Formula, Symmetry, Method, Mean electron effective mass [electron masses]
C14H13NO6Zn, P-1, r²SCAN+rVV10, 7.10